DFT results

formula, symmetry, case, theory, remark, result
"AP-stacked WSe2/MoSe2 vdW heterobilayer (bottom → top, AbA CbC)", -, "registry given bottom first, anions in caps, strained to a shared lattice constant a", LDA, not checked against measurements, calculated energy band gap 1.30 eV
low quartz (silica), -, "Si-site Sn next to interstitial O, q = 0", r2SCAN, -, atoms-in-molecules (AIM) charge of one silicon atom 3.7 Å from the defect's center 3.22 e; atoms-in-molecules (AIM) charge of one oxygen atom 3.7 Å from the defect's center -1.61 e; atoms-in-molecules (AIM) charge of one silicon atom 4.0 Å from the defect's center 3.23 e; atoms-in-molecules (AIM) charge of one oxygen atom 4.1 Å from the defect's center -1.62 e; atoms-in-molecules (AIM) charge of one oxygen atom 4.4 Å from the defect's center -1.62 e
rock salt AlN with Hf on 18.8% of the cation sites and compensating vacancies on 6.25% of the cation sites, -, "stress-free, one quasi-random Al36Hf9N48 cell", r2SCAN+rVV10, -, volume per cation 18.17 Å3
pair of neutral Zr and La atoms in vacuum, -, "energies in the center-of-mass system, collision at zero impact parameter, lowest state found", scalar-relativistic LDA, not checked against measurements, classical turning point at 1 eV 1.870 angstrom; classical turning point at 3 eV 1.814 angstrom; classical turning point at 10 eV 1.683 angstrom; classical turning point at 30 eV 1.491 angstrom; classical turning point at 100 eV 1.224 angstrom; classical turning point at 300 eV 0.963 angstrom
amorphous HfO2 with 6.7 OH per 100 Å² of surface, -, "reaction O-H* + MoO2Br2 → O-MoOBr2(OH)*, surface cell area 1.19 nm²", r2SCAN+rVV10, one patch of a glass that a learned potential made, d_TS(H–O) of the bond formed in the reaction 1.16 angstrom; d_TS(Mo–O) of the bond formed in the reaction 1.83 angstrom; d_TS(O–H) of the bond cleaved in the reaction 1.25 angstrom; lower bound on the imaginary frequency of the transition state 394 cm⁻¹
"dissociative electron ionisation of isolated Ge(NH2)3 (products: Ge(NH2)2, NH2⁺, 2 e⁻)", -, -, ωB97M-V//ωB97X-D3(BJ), not checked against measurements, thermochemical threshold E_th(0 K) 12.50 eV
the asymmetric 77° grain boundary (1 0 0)/(3 -2 6) in MnP-type NiSi, -, -, PBEsol, not checked against measurements, grain boundary energy 1.21 J/m2
"amorphous MoO3, OH coverage 4.1 nm⁻² (native MoOx model)", -, "dichlorobis(cyclopentadienyl)hafnium adsorbed, surface cell area 1.46 nm²", rev-vdW-DF2//r2SCAN+rVV10, not checked against measurements; one patch of a glass that a learned potential made, E_ads of the molecule (negative = bound) -0.86 eV
inward diffusion of H at the Si-terminated MnP-type RhSi(011) surface, -, "axes b < a < c, 1.3 H atoms/nm², from its most stable site on the surface to that up to 2.15 Å deep", RPBE on rescaled rev-vdW-DF2 geometries, not checked against measurements, ZPE-uncorrected overall barrier 1.05 eV
"lutetium and tantalum co-doped o-HfO2 (Pbcn), dopant contents 12.5% Lu and 12.5% Ta of cation sites", -, "unstressed, disorder represented by a single Hf24Lu4Ta4O64 quasirandom cell", r2SCAN+rVV10, -, average AIM (Bader) charge of Lu 2.23 e; average AIM (Bader) charge of Hf 2.74 e; average AIM (Bader) charge of Ta 3.05 e; average AIM (Bader) charge of O -1.36 e
bare Ru(0001), -, "HfCl4 adsorbed on a full inhibitor layer of acetylacetone (enol) (bound by Hacac → C5H7O2* + ½ H2; 2.5 per nm²), less one molecule per cell,, 1.57 nm² cell", transition-state theory on rev-vdW-DF2//r2SCAN+rVV10, not checked against measurements; with estimated vibrations, Arrhenius parameter E_a of molecular desorption at 250 °C 1.22 eV; common logarithm of k_des in s⁻¹ for the molecularly adsorbed species leaving intact at 150 °C 3.0; common logarithm of k_des in s⁻¹ for the molecularly adsorbed species leaving intact at 250 °C 5.8; common logarithm of k_des in s⁻¹ for the molecularly adsorbed species leaving intact at 350 °C 7.7
W (tungsten), Im-3m, "isolated [111] wire in vacuum, 1.19 nm in diameter,, 19 atoms per unit cell, T = 300 K, transport along the wire axis", RPBE on rescaled r2SCAN geometries, not checked against measurements, ballistic conductance G with a rigid -0.2 eV shift of the Fermi level 16.9 G₀; ballistic conductance G with a rigid -0.1 eV shift of the Fermi level 16.5 G₀; ballistic conductance G with a rigid +0.1 eV shift of the Fermi level 16.3 G₀; ballistic conductance G with a rigid +0.2 eV shift of the Fermi level 14.4 G₀
a-InGaZnO4 (cooling rate 270 K/ps), -, "In atom (neighbours O at 2.05, 2.11, 2.12, 2.12 and 2.32 Å; nearest metal Zn at 3.23 Å; 2.29 Å from the defect) at an O vacancy (charge +1; the missing O was bonded to 3 In and 1 Ga; nearest metals In at 2.1 Å, In at 2.3 Å, Ga at 2.7 Å, In at 2.8 Å and In at 3.6 Å)", HSE06 on r2SCAN geometries, a learned potential made the glass; it may ionize in a larger cell; this form is never the stable one in HSE06, s contribution to the local spin moment in the PAW sphere 0.005 electrons; p-projected spin density integrated over the atomic PAW sphere 0.004 electrons; d spin density integrated over the atom's PAW sphere 0.003 electrons
Zr at the bcc Mo Σ5 (210)[001] symmetric tilt GB, -, 0.89 nm² per solute atom, RPBE, only its sign in r2SCAN was checked against measurements, "free-surface minus interface segregation energy per solute atom (Rice-Wang, negative = embrittling), with the solute at its as-cleaved surface site -0.28 eV"
gas-phase reaction TaCl4(NEt2) → TaCl4(NHEt) + C2H4, -, -, PBE0-D3(BJ), not checked against measurements, "ΔH_298K for the reaction 95.8 kJ/mol; ΔS(298 K, 1 bar) for the reaction 173 J/(mol K)"
amorphous In-Ga-Zn-O (In:Ga:Zn = 1:3:2), -, "H atom (of a hydroxyl; nearest O at 0.969 and 2.21 Å; its O has Ga at 1.87 Å (which has 5 O)) at interstitial H (charge -1; as a hydroxyl; nearest metals Ga at 2.4 Å, Zn at 2.6 Å, In at 3.0 Å, Ga at 3.1 Å and Zn at 3.3 Å)", r2SCAN, "such values missed their lab check, which had only other elements; a learned potential made the glass; metals trap two of the electrons, and in HSE06 such forms are almost never as stable as charge +1; includes a lasting rearrangement of the glass", ²H quadrupolar coupling constant (C_Q) 0.289 MHz; quadrupolar asymmetry 0.09